compound	symmetry	system	theory	remark	result	expt.
orthorhombic Si7C9	Pmm2	-	r2SCAN+rVV10	-	density of states within about 0.4 eV of the Fermi level 0.052 states/eV per atom	-
NbW2MoS5Te3	Pm	-1% biaxial strain in the (001) plane	rev-vdW-DF2	-	density of states within about 0.4 eV of the Fermi level 0.384 states/eV per atom; energy relative to the unstrained cell 2.501 meV/atom; mean in-plane stress, positive in tension -1.836 GPa	-
monoclinic Pt2Al9	P2_1/c	under biaxial strain of +0.75% in the (001) plane	DFT (PBEsol)	-	density of states within about 0.4 eV of the Fermi level 0.277 states/eV per atom; mean in-plane stress, positive in tension 1.777 GPa	-
hexagonal ZrFe6Si6	P6/mmm	-	DFT (PBE)	not the ground state	density of states within about 0.4 eV of the Fermi level 0.834 states/eV per atom; spin polarisation near the Fermi level -41.13 %; largest spin moment on one atom 1.288 μB	-
PdPtNi6Si8	Pm	-	DFT (PBEsol)	-	density of states within about 0.4 eV of the Fermi level 0.274 states/eV per atom	-
hexagonal Zr5AgSb3	P6_3/mcm	-	AM05	-	density of states within about 0.4 eV of the Fermi level 0.656 states/eV per atom	-
SiGeC4As8	P-43m	-	r2SCAN meta-GGA	-	density of states within about 0.4 eV of the Fermi level 0.802 states/eV per atom	-
rhombohedral Sc2Fe17C3	R-3m	-	revPBE	-	density of states within about 0.4 eV of the Fermi level 0.997 states/eV per atom; spin polarisation near the Fermi level -6.33 %; largest spin moment on one atom 2.401 μB	-
Fe3AuNi8	Pmmm	-	DFT (PBE)	-	density of states within about 0.4 eV of the Fermi level 0.922 states/eV per atom; spin polarisation near the Fermi level -63.11 %; largest spin moment on one atom 2.925 μB	-
trigonal Ga2PBr	P3m1	-	MS2	-	density of states within about 0.4 eV of the Fermi level 0.135 states/eV per atom	-
orthorhombic tricobalt carbide (Co3C)	Pnma	-	r2SCAN meta-GGA	-	density of states within about 0.4 eV of the Fermi level 0.851 states/eV per atom; spin polarisation near the Fermi level -61.01 %; largest spin moment on one atom 1.324 μB	-
orthorhombic MnFe2CoNi8	Pmm2	under biaxial strain of +1.6% in the (010) plane	DFT (PBEsol)	-	density of states within about 0.4 eV of the Fermi level 0.868 states/eV per atom; spin polarisation near the Fermi level -40.71 %; largest spin moment on one atom 3.198 μB	-
PtNi2	Cmmm	-	WC	-	density of states within about 0.4 eV of the Fermi level 1.491 states/eV per atom; spin polarisation near the Fermi level -40.96 %; largest spin moment on one atom 0.679 μB	-
IrIn6Si2O8	Fm-3m	-3.6% biaxial strain in the (001) plane	DFT (PBE)	doubtful	density of states within about 0.4 eV of the Fermi level 0.138 states/eV per atom	-
Fe5Si3	P63/mcm	-2% biaxial strain in the (0001) plane	DFT (PBE)	-	density of states within about 0.4 eV of the Fermi level 0.860 states/eV per atom; spin polarisation near the Fermi level -40.69 %; largest spin moment on one atom 1.775 μB; energy relative to the unstrained cell 11.50 meV/atom; mean in-plane stress, positive in tension -8.945 GPa	unstrained Fe5Si3 (Mn5Si3 type, P63/mcm): ordered moment = 1.05 μB (for Fe, one of two inequivalent Fe sites)
rhombohedral IrCo	R-3m	(0001) biaxial strain, ε∥ = +1%, ε⊥ = 0	DFT (PBEsol)	-	density of states within about 0.4 eV of the Fermi level 1.312 states/eV per atom; largest spin moment on one atom 1.501 μB; energy relative to the unstrained cell 5.786 meV/atom; mean in-plane stress, positive in tension 7.304 GPa	-